HSE06 gives Ra6Bi2O11 [No. 1] a calculated band gap of 2.46 eV. r2SCAN gives calcium metasilicate [No. 148] a calculated band gap of 5.11 eV. r2SCAN gives AgMg2(PO4)2 [P21/c] a calculated band gap of 0.83 eV. r2SCAN+rVV10 gives FeRu2S6 [No. 29] (no spin) a calculated band gap of 0.85 eV. r2SCAN gives Ag3InGeO5 [No. 38] a calculated band gap of 0.50 eV. HSE06 gives sulfur dioxide [No. 41] a calculated band gap of 4.09 eV. r2SCAN gives Sr2MoO5 [Pnma] a calculated band gap of 2.87 eV. HSE06 with spin-orbit coupling gives Ba3PbTe4 [No. 221] a calculated band gap of 0.47 eV. r2SCAN+rVV10 gives BiSbSe3 [No. 160] (remark: without spin-orbit coupling) a calculated band gap of 0.39 eV. HSE06 gives IrSbP [No. 14] a calculated band gap of 1.45 eV. r2SCAN predicts that Sr2Mo2O7 [No. 160] has a calculated band gap of 0.00 eV. r2SCAN gives ScIn2N3 [No. 186] a calculated band gap of 1.19 eV.